First-principles data

At the r²SCAN level, monoclinic LaCuMgS3 [#11] shows a Pugh ratio (K/G) of 1.84, a longitudinal wave speed cL of 5.18 km s⁻¹, a vt of 2.91 km s⁻¹, an average acoustic velocity of 3.24 km s⁻¹, a Debye temperature θD of 353 K and a glass limit of κ_lat of 0.82 W m⁻¹ K⁻¹. At the r²SCAN level, Sr6PdCu [R-3] (remark: metallic, and in good metals electrons carry most of the heat) shows a Pugh ratio (K/G) of 1.70, a longitudinal wave speed cL of 3.04 km s⁻¹, a vt of 1.75 km s⁻¹, an average acoustic velocity of 1.94 km s⁻¹, a Debye temperature θD of 163 K and a glass limit of κ_lat of 0.29 W m⁻¹ K⁻¹. At the r²SCAN level, tetragonal MgNi3Al2 [#123] (remark: metallic, and in good metals electrons carry most of the heat) shows a Pugh ratio (K/G) of 1.99, a longitudinal wave speed cL of 6.31 km s⁻¹, a vt of 3.46 km s⁻¹, an average acoustic velocity of 3.86 km s⁻¹, a Debye temperature θD of 496 K and a glass limit of κ_lat of 1.4 W m⁻¹ K⁻¹. At the r²SCAN level, Ta2CoP [P21/m] (remark: metallic, and in good metals electrons carry most of the heat) shows a Pugh ratio (K/G) of 1.89, a longitudinal wave speed cL of 5.69 km s⁻¹, a vt of 3.17 km s⁻¹, an average acoustic velocity of 3.53 km s⁻¹, a Debye temperature θD of 434 K and a glass limit of κ_lat of 1.1 W m⁻¹ K⁻¹. According to r²SCAN, triclinic TiSn4O10 [#2] has a Pugh ratio (K/G) of 2.08, a longitudinal wave speed cL of 7.36 km s⁻¹, a vt of 3.98 km s⁻¹, an average acoustic velocity of 4.44 km s⁻¹, a Debye temperature θD of 582 K and a glass limit of κ_lat of 1.6 W m⁻¹ K⁻¹. At the r²SCAN level, Zr5Ru4Cu [P4/mmm] (remark: metallic, and in good metals electrons carry most of the heat) shows a Pugh ratio (K/G) of 2.29, a longitudinal wave speed cL of 5.58 km s⁻¹, a vt of 2.93 km s⁻¹, an average acoustic velocity of 3.28 km s⁻¹, a Debye temperature θD of 378 K and a glass limit of κ_lat of 0.95 W m⁻¹ K⁻¹. At the r2SCAN+rVV10 level, monoclinic Hf2TiSe6 [#12] shows a Pugh ratio (K/G) of 1.90, a longitudinal wave speed cL of 2.99 km s⁻¹, a vt of 1.66 km s⁻¹, an average acoustic velocity of 1.85 km s⁻¹, a Debye temperature θD of 189 K and a glass limit of κ_lat of 0.41 W m⁻¹ K⁻¹. According to r²SCAN, monoclinic NiPt8Al2 [#12] (remark: metallic, and in good metals electrons carry most of the heat) has a Pugh ratio (K/G) of 3.38, a longitudinal wave speed cL of 4.31 km s⁻¹, a vt of 1.98 km s⁻¹, an average acoustic velocity of 2.24 km s⁻¹, a Debye temperature θD of 272 K and a glass limit of κ_lat of 0.77 W m⁻¹ K⁻¹. When Si (Fd-3m) is measured, the longitudinal speed of sound is 8433 m/s (diamond structure), the transverse speed of sound is 5845 m/s, or 5.845 km/s (diamond, 298 K) and the Debye temperature is 640 K. According to r²SCAN, diamond cubic Si [#227] has a Pugh ratio (K/G) of 1.41, a longitudinal wave speed cL of 9.02 km s⁻¹, a vt of 5.45 km s⁻¹, an average acoustic velocity of 6.02 km s⁻¹, a Debye temperature θD of 658 K and a glass limit of κ_lat of 1.5 W m⁻¹ K⁻¹. At the r²SCAN level, tetragonal CaPdBN [#129] (remark: metallic, and in good metals electrons carry most of the heat) shows a Pugh ratio (K/G) of 1.96, a longitudinal wave speed cL of 6.38 km s⁻¹, a vt of 3.52 km s⁻¹, an average acoustic velocity of 3.92 km s⁻¹, a Debye temperature θD of 491 K and a glass limit of κ_lat of 1.3 W m⁻¹ K⁻¹. At the r²SCAN level, rhombohedral Ca3Mg2Al7 [#166] (remark: metallic, and in good metals electrons carry most of the heat) shows a Pugh ratio (K/G) of 1.40, a longitudinal wave speed cL of 6.90 km s⁻¹, a vt of 4.17 km s⁻¹, an average acoustic velocity of 4.61 km s⁻¹, a Debye temperature θD of 495 K and a glass limit of κ_lat of 1.1 W m⁻¹ K⁻¹. At the r²SCAN level, cubic Ru2ZrAl [#225] (remark: metallic, and in good metals electrons carry most of the heat) shows a Pugh ratio (K/G) of 2.40, a longitudinal wave speed cL of 6.02 km s⁻¹, a vt of 3.11 km s⁻¹, an average acoustic velocity of 3.49 km s⁻¹, a Debye temperature θD of 418 K and a glass limit of κ_lat of 1.1 W m⁻¹ K⁻¹.